crystal & space group & theory & result \\
\hline
C$_{8}$H$_{8}$O$_{2}$S$_{2}$ & #2 & r2SCAN+rVV10 & mean net atomic charge of C from Bader analysis 0.14 e; mean net atomic charge of H from Bader analysis 0.10 e; mean net atomic charge of O from Bader analysis -1.17 e; mean net atomic charge of S from Bader analysis 0.24 e \\
MnGeBr$_{4}$ & #12 & r2SCAN+U+rVV10 & mean net atomic charge of Mn from Bader analysis 1.35 e; mean net atomic charge of Ge from Bader analysis 1.00 e; mean net atomic charge of Br from Bader analysis -0.59 e \\
V2CoSi & Ama2 & r2SCAN meta-GGA & mean net atomic charge of V from Bader analysis 0.72 e; mean net atomic charge of Co from Bader analysis -0.55 e; mean net atomic charge of Si from Bader analysis -0.89 e \\
Ca$_{5}$PdGa$_{2}$ intermetallic & #140 & r2SCAN meta-GGA & mean net atomic charge of Ca from Bader analysis 1.26 e; mean net atomic charge of Pd from Bader analysis -2.55 e; mean net atomic charge of Ga from Bader analysis -1.89 e \\
Mg7Ga5Sn & Imm2 & r2SCAN meta-GGA & mean net atomic charge of Mg from Bader analysis 1.25 e; mean net atomic charge of Ga from Bader analysis -1.54 e; mean net atomic charge of Sn from Bader analysis -1.08 e \\
Sr$_{3}$Pd$_{4}$Sn$_{2}$As$_{2}$ (strontium palladium tin arsenide) & #164 & r2SCAN meta-GGA & mean net atomic charge of Sr from Bader analysis 1.43 e; mean net atomic charge of Pd from Bader analysis -0.79 e; mean net atomic charge of Sn from Bader analysis 0.38 e; mean net atomic charge of As from Bader analysis -0.94 e \\
PbEuTe2 & P4/mmm & r2SCAN+rVV10 & mean net atomic charge of Pb from Bader analysis 0.76 e; mean net atomic charge of Eu from Bader analysis 1.42 e; mean net atomic charge of Te from Bader analysis -1.09 e \\
CsFeIrO$_{6}$ (cesium iron iridium oxide) & #149 & r2SCAN+U & mean net atomic charge of Cs from Bader analysis 0.94 e; mean net atomic charge of Fe from Bader analysis 1.93 e; mean net atomic charge of Ir from Bader analysis 2.50 e; mean net atomic charge of O from Bader analysis -0.90 e \\
double perovskite Ca$_{2}$FeReO$_{6}$ & - & r2SCAN+U & mean net atomic charge of Ca from Bader analysis 1.61 e; mean net atomic charge of Fe from Bader analysis 1.54 e; mean net atomic charge of Re from Bader analysis 2.79 e; mean net atomic charge of O from Bader analysis -1.26 e \\
LaGe (lanthanum germanide) & #63 & r2SCAN meta-GGA & mean net atomic charge of La from Bader analysis 1.27 e; mean net atomic charge of Ge from Bader analysis -1.27 e \\
FeIrO$_{5}$ (iron iridium oxide) & #2 & r2SCAN+U & mean net atomic charge of Fe from Bader analysis 1.97 e; mean net atomic charge of Ir from Bader analysis 2.45 e; mean net atomic charge of O from Bader analysis -0.88 e \\
SnWO$_{4}$ (tin tungsten oxide) & #14 & r2SCAN meta-GGA & mean net atomic charge of Sn from Bader analysis 1.58 e; mean net atomic charge of W from Bader analysis 3.06 e; mean net atomic charge of O from Bader analysis -1.16 e \\